Calculated properties

Task: estimate the r²SCAN result for an In atom (neighbours O at 2.05, 2.09, 2.10 and 2.16 Å; H at 1.97 Å; nearest metal Ga at 2.94 Å; 1.97 Å from the defect) at an O vacancy holding one H (charge 0; as H on metal; the missing O was bonded to 1 Ga and 2 Zn; nearest metals Ga at 1.7 Å, Zn at 1.8 Å, Zn at 1.8 Å, In at 3.1 Å and Zn at 3.5 Å) in low-density amorphous InGaZnO$_{4}$ (5.24 g/cm³) (remark: not checked against measurements; a learned potential made the glass; it may ionize in a larger cell; this method's Ga and In couplings were 30 to 70% too small in two measured radicals; the isotropic part lacks core polarization; this form is never the stable one in HSE06).
Answer: ¹¹⁵In hyperfine tensor average (A$_{xx}$ + A$_{yy}$ + A$_{zz}$)/3 445 MHz, ¹¹⁵In HFCC (smallest-magnitude principal component) 422 MHz, middle eigenvalue of the In-115 hyperfine matrix (ordered by magnitude) 425 MHz and principal value of A(¹¹⁵In) with the largest magnitude 489 MHz

Q: What does r2SCAN+rVV10 give for HNMe2 adsorbed on amorphous SiO2 with 4.1 Si-CH3 per nm² (molecular adsorption, coverage 0.69 nm⁻²) (remark: one small patch, and a learned potential made the glass)?
A: The sum of the net atomic Bader charges over the adsorbate is 0.02 e and the change in vacuum level on adsorption is 0.07 eV.